{"formula": "InGaZnO4", "sg": "P2/m", "case": "Li on Zn's site, with its cations ordered, in its lowest form at each charge", "xc": "HSEsol", "remark": "not checked against measurements", "(0/-1) level relative to the valence band maximum [eV]": 0.50, "pressure coefficient of the (0/-1) charge transition level with respect to the valence band edge [meV/GPa]": -17, "linear pressure coefficient of E_CBM − ε(0/-1) [meV/GPa]": 40}
{"formula": "methylated amorphous SiO2 (a model of SiOCH), with 2.8 Si-CH3 and 1.4 OH per nm²", "case": "reaction EtSH → SEt* + H* (by S-H scission, opening one of the surface's Si-O bonds; EtSH = ethanethiol), 1.45 nm² cell", "xc": "r²SCAN+rVV10", "remark": "one patch of a glass that a learned potential made; the slab may have a lower form", "Bader net atomic charge of the reacting Si at the saddle point [e]": 3.26, "Bader net atomic charge of the reacting O at the saddle point [e]": -1.56, "Bader net atomic charge of the reacting S at the saddle point [e]": -0.60, "Bader net atomic charge of the reacting H at the saddle point [e]": 0.43}
{"formula": "Mn substitution for Si at the (110) TB in MnP-type NiSi", "case": "solute concentration at the boundary of 1 atom/0.68 nm²", "xc": "r²SCAN", "remark": "not checked against measurements; the fracture surfaces are metastable", "effect of solute on work of separation, per solute atom, Rice-Wang (positive = cohesion-enhancing, negative = embrittling), without solute rearrangement to other surface sites [eV]": 0.23, "change in ideal work of separation per area, solute remaining where cleavage leaves it [J/m^2]": 0.05, "solute segregation energy to the free surface of NiSi, substitutional bulk reference, no migration to another surface site after cleavage (negative favours segregation) [eV]": -0.48}
{"formula": "aqueous complex formation ([Ca(H2O)9]^2+ + C4H4O6^2- = [Ca(C4H4O6)(H2O)5] + 4 H2O)", "case": "ligand, in any protonation state: L-tartrate", "xc": "r²SCAN-D4/SMD//B3LYP-D4 with no outer waters", "remark": "the same calculation in ωB97M-V/SMD missed its lab check; the method's mean absolute error on like measurements is 8.8 log units", "log10 of the stability constant at 25 °C": 9.4}
{"formula": "the gas-phase reaction Te(OiPr)2 + NH3 → Te(NH2)(OiPr) + iPrOH", "xc": "PBE0-D3(BJ)", "absolute wavenumber of the transition state's imaginary normal mode [cm⁻¹]": 213, "breaking N-H bond length in the transition state [Å]": 1.504, "breaking Te-O bond length in the transition state [Å]": 2.218, "O···H separation in the TS structure for the nascent bond [Å]": 1.056, "Te···N separation in the TS structure for the nascent bond [Å]": 2.218}
{"formula": "CH3CHO adsorbed on the Co(0001) surface", "xc": "optB88-vdW//rev-vdW-DF2", "remark": "the same calculation in rev-vdW-DF2 missed its lab check", "adsorbate binding energy (negative = attractive) [eV]": -0.97, "formation energy E_f with respect to gaseous CH4, H2O and H2 [eV]": 1.52}
{"formula": "W(110) (clean surface)", "case": "inhibitor layer of p-toluidine (bound by toluidine → C7H8N* + ½ H2), surface cell area 1.48 nm², 0.7 molecules nm⁻²", "xc": "r²SCAN+rVV10", "work function Φ [eV]": 3.85}
{"formula": "•Si≡Si3 defect near the HfSiO4/Si(001) interface", "case": "0.5 Å into the Si from interface 2, the lower (001) face of Si against HfSiO4, total charge 0, reaction: Si-H → bare Si + H in a nearby bond", "xc": "RPBE + transition-state theory with a kT/h prefactor", "remark": "one path at one site in one model; the same calculation in HSE06 missed its lab check", "log10 kf (kf in s⁻¹, ZPE-corrected) at 125 °C": -15.0, "log10 kf (kf in s⁻¹, ZPE-corrected) at 400 °C": -3.4, "log10 k_−1 (k_−1 in s⁻¹, reverse step, ZPE-corrected) at 125 °C": 7.5, "log10 k_−1 (k_−1 in s⁻¹, reverse step, ZPE-corrected) at 400 °C": 9.9}
{"formula": "zinc-blende CdS", "sg": "F-43m", "case": "P on S's site", "xc": "HSE06", "remark": "a charge may not be stable; not checked against measurements", "(+2/+1) level relative to the valence band maximum [eV]": 0.43, "(+2/+1) level's depth below the conduction band minimum [eV]": 1.68, "(+1/0) level relative to the valence band maximum [eV]": 0.61, "(+1/0) level's depth below the conduction band minimum [eV]": 1.50, "(0/-1) level relative to the valence band maximum [eV]": 0.83, "(0/-1) level's depth below the conduction band minimum [eV]": 1.28, "observed": "CdS (P63mc): defect level above the valence band = 600 meV (for P, acceptor), defect level above the valence band = 120 meV (for P, acceptor, shallower of two listed levels)"}
{"formula": "unimolecular decomposition of SeO(OH)2(g) to Se(OH)2(g) and O(g)", "xc": "ωB97M-V//ωB97X-D3(BJ)", "remark": "not checked against measurements", "BDE(0 K) [eV]": 4.03}
{"formula": "1.5×10²¹ cm⁻³ B-doped Si3Ge (P-4m2 host, Ge-site dopant fraction 12.5%)", "case": "ordered alloy, periodic dopants in charge state q = 0, undoped lattice parameters from r2SCAN, w/o SOC", "xc": "TASK on r²SCAN geometries", "remark": "the same calculation in HSE06 missed its lab check", "hole optical effective mass [m₀]": 0.346, "bare free-carrier plasmon energy [eV]": 2.45}
{"formula": "a 4-layer stack of BN in Ab Ca Ab Ba stacking", "case": "sites lettered from the bottom, anions in capitals", "xc": "HSE06 on r²SCAN+rVV10 geometries", "remark": "not checked against measurements", "VBM energy at 0.95 of the way from Γ to K, with the vacuum level above the slab set to zero [eV]": -6.550, "share of the VBM partial charge density in layer 1 from the bottom [%]": 15, "share of the VBM partial charge density in layer 2 from the bottom [%]": 74, "share of the VBM partial charge density in layer 3 from the bottom [%]": 9, "share of the VBM partial charge density in layer 4 from the bottom [%]": 2, "CB edge position (M point) vs. top vacuum level [eV]": -0.961}
{"formula": "conversion of adsorbed CHCHCHO and adsorbed oxygen into adsorbed CHCHCO and adsorbed OH on Cu(111)", "xc": "rev-vdW-DF2", "C-H bond length in the transition state (breaking bond) [Å]": 1.38, "TS H···O distance (bond formation) [Å]": 1.31, "modulus of the imaginary harmonic frequency of the transition structure on a rigid slab [cm⁻¹]": 1511, "net Bader charge on the adsorbate in the activated complex [e]": -1.53, "ZPE correction to Ea,fwd [eV]": -0.17}
{"formula": "AlMe3 adsorbed on bare GaSb(110)", "case": "coverage 0.63 per nm², intact", "xc": "RPBE-D3//r²SCAN+rVV10", "remark": "the same calculation in r2SCAN+rVV10 missed its lab check", "adsorption energy relative to half a TMA dimer in the gas phase [eV]": -0.33}
{"formula": "AlN(0001) with 75% of the surface Al atoms bearing NH2 and 25% bearing NH3", "case": "reaction Ru(cymene)(chd) → Ru(cymene)* + chd (Ru(cymene)(chd) = (1,3-cyclohexadiene)(p-cymene)ruthenium), slab cell with a surface area of 1.00 nm²", "xc": "HSE06-D3(BJ)//r²SCAN+rVV10", "remark": "r2SCAN+rVV10 missed its lab check on barriers; a lower path may exist; from a constrained structure, not a true saddle; the polar slab has an unscreened field", "transition-state energy referenced to the reactants at infinite separation [eV]": 2.17}
{"formula": "WSi2 (tungsten disilicide)", "sg": "I4/mmm", "case": "Au_W center, element-rich limits at μi = μi(pure element) or where a vacancy formation energy reaches zero, other compounds neglected", "xc": "optB86b-vdW on r²SCAN geometries", "remark": "not checked against measurements; may not be converged with the cell's size", "heat of solution of bulk gold at the W-rich limit [eV]": 3.66, "heat of solution of bulk gold at the Si-rich limit [eV]": 2.74}
{"formula": "bcc Mo(110) / bcc W(110) junction", "case": "the lowest in energy of 3 small samples, listed from the bottom up, strained by up to 0.3%, close-packed rows parallel, with about 25% of the atoms exchanged at random between the two interfacial planes", "xc": "PBEsol", "remark": "the same calculation in r2SCAN missed its lab check; the mixing is imposed, and needn't be stable", "work of adhesion Wad of the Mo (lower)/W (upper) interface, including the energy of unmixing [J/m^2]": 6.75}
{"formula": "non-crystalline In-Zn oxide of metal composition In:Zn = 2:1", "case": "O atom (bonded to 4 In; 2.91 Å from the defect) at an O vacancy (charge +2; the missing O was bonded to 3 In and 1 Zn; nearest metals In at 2.1 Å, In at 2.2 Å, Zn at 2.3 Å, In at 2.7 Å and Zn at 3.2 Å)", "xc": "r²SCAN", "remark": "such values missed their lab check; a learned potential made the glass; includes a lasting rearrangement of the glass; the sign means little, as η is near 1", "C_Q (e²qQ/h) of ¹⁷O [MHz]": 1.29, "η (EFG)": 0.98}
{"formula": "ZrO2 (monoclinic, P21/c)", "case": "-2% biaxial strain relative to the polar phase's (001) plane, lowest-energy orientation for this phase", "xc": "PBEsol", "remark": "not checked against measurements", "tr(ε^S)/3 (static, relative)": 19.6, "clamped out-of-plane static dielectric constant with the long axis normal to the film and the 2-fold axis in-plane": 16.4, "orientationally averaged ε∞": 5.34, "lowest principal clamped static permittivity ε^S": 16.2, "intermediate principal component of the static permittivity tensor (clamped)": 20.7, "largest principal static dielectric constant at fixed strain": 21.9}
{"formula": "clean C54-TiSi2(001) with adsorbed H2", "case": "molecular adsorption, coverage 0.64 nm⁻²", "xc": "optB88-vdW", "remark": "not checked against measurements; the thin slab distorts; the surface is metastable, as it has a lower form", "electronic adsorption energy ΔE_ads, exothermic negative [eV]": -0.37}
{"formula": "gaseous LaCl3(AsH3)⁺", "case": "doublet, cation of: (arsine)trichlorolanthanum", "xc": "ωB97X-D3(BJ)", "Hirshfeld charge q(La) [e]": 1.02, "Hirshfeld charge per Cl atom [e]": -0.20, "Hirshfeld charge on the arsine ligand [e]": 0.56, "Hirshfeld spin population ρ_spin(La)": 0.02, "Hirshfeld spin population ρ_spin of each Cl": 0.12, "Hirshfeld spin population on the arsine ligand": 0.61}
{"formula": "subsurface interstitial C under the Ru(0001) surface", "case": "1.7 C atoms/nm², most stable site up to 2.15 Å deep", "xc": "rev-vdW-DF2", "maximum relaxation distance of any host atom [Å]": 0.26, "energy penalty for host lattice deformation [eV]": 1.09}
{"formula": "SiH4* + Br* → SiH3* + HBr* on Si-terminated Mo3Si(110)", "xc": "RPBE//rev-vdW-DF2", "activation energy relative to the separately adsorbed reactants [eV]": 1.30}
{"formula": "β-ZrF4(100)", "case": "ligand transfer F* + Hacac → acac* + HF, which hands acac to a top Zr atom (originally bonded to 6 F), 1.54 nm² cell", "xc": "RPBE//r²SCAN+rVV10", "remark": "not checked against measurements", "energy of adsorption before the reaction step (negative if bound) [eV]": -0.25, "ΔE_rxn (separated reactants → separated products) [eV]": 0.08, "reaction energy before product desorption, relative to the separated reactants [eV]": 0.24, "desorption energy of the volatile product [eV]": -0.15, "energy of the separated products relative to the separated reactants, in the most stable surface configuration found [eV]": 0.03}
{"formula": "cherepanovite (rhodium monoarsenide)", "case": "DFT-r2SCAN optimised structure, b0 < a0 < c0", "xc": "PBEsol", "resistivity–mean free path product for transport along a, constant-λ approximation [×10⁻¹⁶ Ω m²]": 29.4, "(ρ₀λ)_b, constant mean free path [×10⁻¹⁶ Ω m²]": 18.9, "resistivity–mean free path product for transport along c, constant-λ approximation [×10⁻¹⁶ Ω m²]": 15.7, "resistivity × mean free path (constant MFP, based on direction-averaged conductivity) [×10⁻¹⁶ Ω m²]": 19.9}
{"formula": "amorphous In-Ga-Zn oxide (In:Ga:Zn = 4:1:1)", "case": "O atom (bonded to 3 In and 1 Zn at 2.10 to 2.26 Å), defect-free, quenched sample 3", "xc": "r²SCAN", "remark": "such values missed their lab check; a learned potential made the glass", "C_Q (e²qQ/h) of ¹⁷O [MHz]": 2.41, "η (EFG)": 0.49}
{"formula": "baddeleyite-type hafnium oxide", "case": "nearest-neighbor N_O–N_O pair, charge +3, spin 1/2, on the O site with 3 Hf at a mean 2.08 Å and the O site with 3 Hf at a mean 2.08 Å, about C1 symmetry, nucleus: Hf with 6 O at 2.03 to 2.23 Å and 1 N at 2.46 Å, 2.46 Å from the atom with the most spin", "xc": "HSE06", "remark": "the isotropic part lacks core polarization", "principal component of A(¹⁷⁷Hf) with the smallest absolute value [MHz]": 17.3, "¹⁷⁷Hf HFC principal value Aii (second largest in magnitude) [MHz]": 17.6, "hafnium-177 hyperfine interaction tensor eigenvalue farthest from zero [MHz]": 26.6}
{"formula": "Mg and Zr co-doped wurtzite AlN (16.7% and 16.7% of cation sites, respectively)", "case": "(0001) thin film under -1% biaxial strain, one quasirandom Al32Mg8Zr8N48 supercell, monodomain state", "xc": "LDA", "remark": "not checked against measurements", "second-order elastic constant C11 [GPa]": 307, "second-order elastic constant C12 [GPa]": 151, "second-order elastic constant C13 [GPa]": 129, "second-order elastic constant C33 [GPa]": 243, "second-order elastic constant C44 [GPa]": 87}
{"formula": "amorphous multicomponent oxide with In, Ga and Zn cations in a mole ratio of 1:1:4", "case": "Zn atom (bonded to 5 O; 3.84 Å from the defect) at an O vacancy holding two H (charge +2; as one H on metal and a hydroxyl; the missing O was bonded to 2 Ga and 1 Zn; nearest metals Ga at 1.8 Å, Zn at 1.9 Å, Ga at 2.0 Å, Ga at 3.2 Å and Ga at 3.4 Å)", "xc": "HSE06 on r²SCAN geometries", "remark": "such values missed their lab check; a learned potential made the glass; the sign means little, as η is near 1", "⁶⁷Zn quadrupolar coupling constant C_Q [MHz]": -29.9}
{"formula": "aqueous conversion of H3PO4 and Ge(OH)3(NH2) into NH3 and P(O)(OH)2(OGe(OH)3)", "case": "1 molar in pure water, molecules treated as undissociated, explicit solvent omitted", "xc": "DLPNO-CCSD(T)/CBS//B3LYP-D4 plus ωB97M-V/SMD solvation", "remark": "checked against only a few measurements", "Gibbs free energy change for the reaction at 25 °C [kJ/mol]": -15.1}
{"formula": "non-crystalline In-Ga oxide of metal composition In:Ga = 1:1", "case": "Ga atom (bonded to 6 O at 1.88 to 2.17 Å), quenched structure 3, no defects", "xc": "LAK on r²SCAN geometries", "remark": "such values missed their lab check; a learned potential made the glass", "C_Q(⁷¹Ga) [MHz]": 23.5}
{"formula": "the gas-phase reaction HCOOH → COOH + H", "xc": "a collision-limit estimate on PBE0-D3(BJ) with Lindemann falloff", "remark": "not checked against measurements", "log10 of the upper-bound first-order rate constant (s⁻¹) at 300 °C under 100 Pa of N2": -22.5}